When LuYO<sub>3</sub> (P2<sub>1</sub>/m) is calculated with DFT-LDA, the effective mass of electrons is 0.55 m_e.